DFT results

According to DD-r2SCAN, the Ca(Ga)–F(i) pair in wurtzite gallium mononitride (space group P6_3mc) (ground-state structure at each charge state q) (remark: not checked against measurements) has a lowest eigenvalue of the elastic dipole tensor in charge state -2, with the Fermi level at the VBM (positive for lattice expansion) of 23.0 eV, a middle of the three eigenvalues of the elastic dipole P, charge state q = -2, Fermi level pinned at the VBM, P > 0 for expansion of 24.5 eV and a largest principal value of the elastic dipole tensor in charge state -2 with the Fermi level at the VBM (positive for lattice expansion) of 26.8 eV.
At the r2SCAN level, the point defect Ni(i) in hafnium(IV) silicate (HfSiO4) (space group I4_1/amd) (at the lowest point of the migration energy curve) (remark: not checked against measurements) shows a lowest eigenvalue of the elastic dipole tensor in charge state 0 (positive for lattice expansion) of 6.8 eV, an intermediate eigenvalue of the elastic dipole tensor in charge state 0 (positive for lattice expansion) of 10.9 eV and a largest principal value of the elastic dipole tensor in charge state 0 (positive for lattice expansion) of 12.7 eV.
At the HSE06 level, Hf on Al's site next to Mg on Al's site in wurtzite AlN (space group P63mc) (in its lowest form at each charge) (remark: not checked against measurements) shows a lowest eigenvalue of the elastic dipole tensor in charge state -1, with the Fermi level at the VBM (positive for lattice expansion) of 9.3 eV, a middle of the three eigenvalues of the elastic dipole P, charge state q = -1, Fermi level pinned at the VBM, P > 0 for expansion of 24.2 eV and a largest principal value of the elastic dipole tensor in charge state -1 with the Fermi level at the VBM (positive for lattice expansion) of 24.7 eV.
At the DD-r2SCAN level, the Y(Al)–Zr(Al) pair in alpha-aluminium oxide (ground-state structure at each charge state q) (remark: the supercell may bias an open shell's anisotropy; not checked against measurements) shows a lowest eigenvalue of the elastic dipole tensor in charge state 0 (positive for lattice expansion) of 31.8 eV, an intermediate eigenvalue of the elastic dipole tensor in charge state 0 (positive for lattice expansion) of 51.3 eV and a largest principal value of the elastic dipole tensor in charge state 0 (positive for lattice expansion) of 51.3 eV.
According to r2SCAN, a vanadium substitutional on Si in 3C-carborundum (ground-state structure at each charge state q) (remark: not checked against measurements) has a lowest eigenvalue of the elastic dipole tensor in charge state 0 (positive for lattice expansion) of 4.5 eV, an intermediate eigenvalue of the elastic dipole tensor in charge state 0 (positive for lattice expansion) of 4.5 eV and a largest principal value of the elastic dipole tensor in charge state 0 (positive for lattice expansion) of 7.0 eV.
At the r2SCAN level, the Sn(Si)–V(Si) pair in low quartz (silicon(IV) oxide) (ground-state structure at each charge state q) (remark: depends on the cell's size; not checked against measurements) shows a lowest eigenvalue of the elastic dipole tensor in charge state 0 (positive for lattice expansion) of -13.2 eV, an intermediate eigenvalue of the elastic dipole tensor in charge state 0 (positive for lattice expansion) of 2.0 eV and a largest principal value of the elastic dipole tensor in charge state 0 (positive for lattice expansion) of 5.6 eV.
According to HSE06, the Zr(Sc)–H(i) pair in cubic scandium(III) oxide (space group Ia-3) (ground-state structure at each charge state q) (remark: the pair may not be bound; not checked against measurements) has a lowest eigenvalue of the elastic dipole tensor in charge state -2, with the Fermi level at the VBM (positive for lattice expansion) of 9.5 eV, a middle of the three eigenvalues of the elastic dipole P, charge state q = -2, Fermi level pinned at the VBM, P > 0 for expansion of 11.5 eV and a largest principal value of the elastic dipole tensor in charge state -2 with the Fermi level at the VBM (positive for lattice expansion) of 13.9 eV.
At the r2SCAN level, S on O's site next to S on O's site in monoclinic HfO2 (space group P21/c) (in its lowest form at each charge) (remark: not checked against measurements) shows a lowest eigenvalue of the elastic dipole tensor in charge state 0 (positive for lattice expansion) of -2.2 eV, an intermediate eigenvalue of the elastic dipole tensor in charge state 0 (positive for lattice expansion) of 20.6 eV and a largest principal value of the elastic dipole tensor in charge state 0 (positive for lattice expansion) of 32.6 eV.
According to DD-r2SCAN, the N(As)–Zn(Ga) pair in zinc blende gallium monoarsenide (space group F-43m) (ground-state structure at each charge state q) has a lowest eigenvalue of the elastic dipole tensor in charge state -1, with the Fermi level at the VBM (positive for lattice expansion) of -14.5 eV, a middle of the three eigenvalues of the elastic dipole P, charge state q = -1, Fermi level pinned at the VBM, P > 0 for expansion of -14.5 eV and a largest principal value of the elastic dipole tensor in charge state -1 with the Fermi level at the VBM (positive for lattice expansion) of -13.0 eV.
According to DD-r2SCAN, the Bi(Si)–Zn(Si) pair in diamond cubic elemental silicon (space group Fd-3m) (ground-state structure at each charge state q) has a lowest eigenvalue of the elastic dipole tensor in charge state 0 (positive for lattice expansion) of 5.7 eV, an intermediate eigenvalue of the elastic dipole tensor in charge state 0 (positive for lattice expansion) of 11.7 eV and a largest principal value of the elastic dipole tensor in charge state 0 (positive for lattice expansion) of 13.1 eV.
According to PBEsol, Y on In's site next to a vacancy of In in zinc-blende InP (space group F-43m) (in the lowest form on its migration path) (remark: a rival form or path lies close; the same calculation in r2SCAN missed its lab check) has a lowest eigenvalue of the elastic dipole tensor in charge state -3, with the Fermi level at the VBM (positive for lattice expansion) of -8.8 eV, a middle of the three eigenvalues of the elastic dipole P, charge state q = -3, Fermi level pinned at the VBM, P > 0 for expansion of -7.4 eV and a largest principal value of the elastic dipole tensor in charge state -3 with the Fermi level at the VBM (positive for lattice expansion) of -7.2 eV.
According to r2SCAN, the Al(Ge)–V(O) pair in tetragonal germanium oxide (ground-state structure at each charge state q) (remark: not checked against measurements) has a lowest eigenvalue of the elastic dipole tensor in charge state +1, with the Fermi level at the VBM (positive for lattice expansion) of -5.4 eV, a middle of the three eigenvalues of the elastic dipole P, charge state q = +1, Fermi level pinned at the VBM, P > 0 for expansion of 2.9 eV and a largest principal value of the elastic dipole tensor in charge state +1 with the Fermi level at the VBM (positive for lattice expansion) of 8.3 eV.
At the DD-r2SCAN level, Fe on Si's site in beta-Si3N4 (space group P63/m) (in its lowest form at each charge) (remark: the supercell may bias an open shell's anisotropy; not checked against measurements) shows a lowest eigenvalue of the elastic dipole tensor in charge state -1, with the Fermi level at the VBM (positive for lattice expansion) of 9.7 eV, a middle of the three eigenvalues of the elastic dipole P, charge state q = -1, Fermi level pinned at the VBM, P > 0 for expansion of 14.2 eV and a largest principal value of the elastic dipole tensor in charge state -1 with the Fermi level at the VBM (positive for lattice expansion) of 15.7 eV.
According to HSE06, Be on Ga's site next to Mg on Ga's site in β-Ga2O3 (space group C2/m) (in its lowest form at each charge) (remark: the supercell may bias an open shell's anisotropy; not checked against measurements) has a lowest eigenvalue of the elastic dipole tensor in charge state -1, with the Fermi level at the VBM (positive for lattice expansion) of -7.6 eV, a middle of the three eigenvalues of the elastic dipole P, charge state q = -1, Fermi level pinned at the VBM, P > 0 for expansion of -3.6 eV and a largest principal value of the elastic dipole tensor in charge state -1 with the Fermi level at the VBM (positive for lattice expansion) of -0.7 eV.
At the HSE06 level, the C(O)–La(Zr) pair in monoclinic zirconium oxide (ground-state structure at each charge state q) (remark: not checked against measurements) shows a lowest eigenvalue of the elastic dipole tensor in charge state +3, with the Fermi level at the VBM (positive for lattice expansion) of 7.5 eV, a middle of the three eigenvalues of the elastic dipole P, charge state q = +3, Fermi level pinned at the VBM, P > 0 for expansion of 27.5 eV and a largest principal value of the elastic dipole tensor in charge state +3 with the Fermi level at the VBM (positive for lattice expansion) of 28.6 eV.
According to HSE06, the point defect Co(Sn) in tetragonal rutile tin(IV) oxide (ground-state structure at each charge state q) (remark: the supercell may bias an open shell's anisotropy; not checked against measurements) has a lowest eigenvalue of the elastic dipole tensor in charge state 0 (positive for lattice expansion) of -15.9 eV, an intermediate eigenvalue of the elastic dipole tensor in charge state 0 (positive for lattice expansion) of -14.3 eV and a largest principal value of the elastic dipole tensor in charge state 0 (positive for lattice expansion) of -11.9 eV.
According to HSE06, the Ga(Mg)–Ti(Mg) pair in magnesium monoxide (MgO) (space group Fm-3m) (ground-state structure at each charge state q) (remark: the supercell may bias an open shell's anisotropy; not checked against measurements) has a lowest eigenvalue of the elastic dipole tensor in charge state -1, with the Fermi level at the VBM (positive for lattice expansion) of 12.1 eV, a middle of the three eigenvalues of the elastic dipole P, charge state q = -1, Fermi level pinned at the VBM, P > 0 for expansion of 18.5 eV and a largest principal value of the elastic dipole tensor in charge state -1 with the Fermi level at the VBM (positive for lattice expansion) of 20.7 eV.
At the HSE06 level, the Ge(La)–Ge(La) pair in A-lanthanum(III) oxide (ground-state structure at each charge state q) (remark: the pair may not be bound; not checked against measurements) shows a lowest eigenvalue of the elastic dipole tensor in charge state +2, with the Fermi level at the VBM (positive for lattice expansion) of -23.5 eV, a middle of the three eigenvalues of the elastic dipole P, charge state q = +2, Fermi level pinned at the VBM, P > 0 for expansion of -2.3 eV and a largest principal value of the elastic dipole tensor in charge state +2 with the Fermi level at the VBM (positive for lattice expansion) of 6.6 eV.
According to DD-r2SCAN, the Sn(In)–O(i) pair in bixbyite indium sesquioxide (ground-state structure at each charge state q) (remark: not checked against measurements) has a lowest eigenvalue of the elastic dipole tensor in charge state -1, with the Fermi level at the VBM (positive for lattice expansion) of 1.5 eV, a middle of the three eigenvalues of the elastic dipole P, charge state q = -1, Fermi level pinned at the VBM, P > 0 for expansion of 8.0 eV and a largest principal value of the elastic dipole tensor in charge state -1 with the Fermi level at the VBM (positive for lattice expansion) of 9.3 eV.
At the r2SCAN level, the Si(Y)–O(i) pair in cubic yttrium(III) oxide (space group Ia-3) (ground-state structure at each charge state q) (remark: the pair may not be bound; not checked against measurements) shows a lowest eigenvalue of the elastic dipole tensor in charge state -3, with the Fermi level at the VBM (positive for lattice expansion) of 3.1 eV, a middle of the three eigenvalues of the elastic dipole P, charge state q = -3, Fermi level pinned at the VBM, P > 0 for expansion of 7.0 eV and a largest principal value of the elastic dipole tensor in charge state -3 with the Fermi level at the VBM (positive for lattice expansion) of 17.8 eV.
At the HSE06 level, Sn on Ge's site next to a vacancy of Ge in diamond-cubic Ge (space group Fd-3m) (in its lowest form at each charge) shows a lowest eigenvalue of the elastic dipole tensor in charge state -1, with the Fermi level at the VBM (positive for lattice expansion) of -19.4 eV, a middle of the three eigenvalues of the elastic dipole P, charge state q = -1, Fermi level pinned at the VBM, P > 0 for expansion of -3.4 eV and a largest principal value of the elastic dipole tensor in charge state -1 with the Fermi level at the VBM (positive for lattice expansion) of 1.8 eV.
At the DD-r2SCAN level, Ga on Hf's site next to W on Hf's site in HfZrO4 (space group Pc) (an ordered alloy, in its lowest form at each charge) (remark: not checked against measurements) shows a lowest eigenvalue of the elastic dipole tensor in charge state +1, with the Fermi level at the VBM (positive for lattice expansion) of -14.6 eV, a middle of the three eigenvalues of the elastic dipole P, charge state q = +1, Fermi level pinned at the VBM, P > 0 for expansion of -12.4 eV and a largest principal value of the elastic dipole tensor in charge state +1 with the Fermi level at the VBM (positive for lattice expansion) of 0.0 eV.
According to r2SCAN, the point defect Pd(Ga) in CuAu-I ordered In0.5Ga0.5As (space group P-4m2) (ordered alloy, lowest-energy configuration for each charge state) (remark: the spin is unsure; not checked against measurements) has a lowest eigenvalue of the elastic dipole tensor in charge state 0 (positive for lattice expansion) of -5.6 eV, an intermediate eigenvalue of the elastic dipole tensor in charge state 0 (positive for lattice expansion) of -2.1 eV and a largest principal value of the elastic dipole tensor in charge state 0 (positive for lattice expansion) of 4.7 eV.
According to DD-r2SCAN, Na on Ca's site next to interstitial H in CaF2 (space group Fm-3m) (in its lowest form at each charge) (remark: not checked against measurements) has a lowest eigenvalue of the elastic dipole tensor in charge state 0 (positive for lattice expansion) of -0.3 eV, an intermediate eigenvalue of the elastic dipole tensor in charge state 0 (positive for lattice expansion) of 1.3 eV and a largest principal value of the elastic dipole tensor in charge state 0 (positive for lattice expansion) of 5.3 eV.